Simulation summary

## AlAsGa2N2 (space group P3m1)
LDA results
density of states within about 0.2 eV of the Fermi level: 0.162 states/eV per atom

## BePbSTe (space group R3m)
LDA (VWN) results
remark: doubtful
density of states within about 0.2 eV of the Fermi level: 0.261 states/eV per atom

## molybdenum monocarbide (MoC) (space group F-43m)
WC+SOC results
density of states within about 0.2 eV of the Fermi level: 0.609 states/eV per atom
mean Fermi velocity: 3.708 10⁵ m/s

## Ba2RuNbO6 (space group P4/mmm)
MS2 results
density of states within about 0.2 eV of the Fermi level: 0.204 states/eV per atom
spin polarisation near the Fermi level: -73.92 %
largest spin moment on one atom: 0.835 μB

## CN2Ti2V (space group P3m1)
r2SCAN+rVV10 results
density of states within about 0.2 eV of the Fermi level: 0.450 states/eV per atom

## manganese iron phosphide Mn3FeP4 (space group Pm), (010)-plane biaxial strain: -0.75%
PBE results
density of states within about 0.2 eV of the Fermi level: 0.598 states/eV per atom
spin polarisation near the Fermi level: -55.00 %
largest spin moment on one atom: 1.475 μB
energy relative to the unstrained cell: 1.492 meV/atom
mean in-plane stress, positive in tension: -2.755 GPa

## PtTe (space group R-3m), +1% biaxial strain in the (0001) plane
LDA results
density of states within about 0.2 eV of the Fermi level: 0.496 states/eV per atom
mean Fermi velocity: 7.917 10⁵ m/s

## intermetallic MgLiSn (space group F-43m), ε_[111] = +1%, uniaxial
PBEsol results
density of states within about 0.2 eV of the Fermi level: 0.429 states/eV per atom
mean Fermi velocity: 8.319 10⁵ m/s
energy relative to the unstrained cell: 0.177 meV/atom

## copper thiogallate (CuGaS2) (space group P3m1), (10-10)-plane biaxial strain: +1%
PBE results
remark: doubtful: the average over energy may be far from the value at the Fermi level itself, and can even change the other way
density of states within about 0.2 eV of the Fermi level: 0.139 states/eV per atom

## Fe6Co (space group C2/m)
PBE results
remark: doubtful
density of states within about 0.2 eV of the Fermi level: 0.752 states/eV per atom

## palladium(IV) oxide (PdO2) (space group Fm-3m)
LDA results
density of states within about 0.2 eV of the Fermi level: 0.614 states/eV per atom
mean Fermi velocity: 3.947 10⁵ m/s

## ruthenium silicide Ru3Si (space group Fm-3m), at the lattice parameters of Fe3Si
PBEsol results
density of states within about 0.2 eV of the Fermi level: 1.284 states/eV per atom
mean Fermi velocity: 2.642 10⁵ m/s

## titanium aluminum nitride TiAlN2 (space group P4/mmm)
PBE results
density of states within about 0.2 eV of the Fermi level: 0.256 states/eV per atom
mean Fermi velocity: 6.636 10⁵ m/s

## rammelsbergite (NiAs2) (space group Pnnm), -0.8% biaxial strain in the (001) plane
LDA+SOC results
density of states within about 0.2 eV of the Fermi level: 0.386 states/eV per atom

## INi2P (space group P3m1)
PBE results
density of states within about 0.2 eV of the Fermi level: 0.988 states/eV per atom
mean Fermi velocity: 2.517 10⁵ m/s

## calcium copper titanium oxide CaCuTiO4 (space group I4mm), at the lattice parameters of SrCuTiO4
PBE results
density of states within about 0.2 eV of the Fermi level: 0.097 states/eV per atom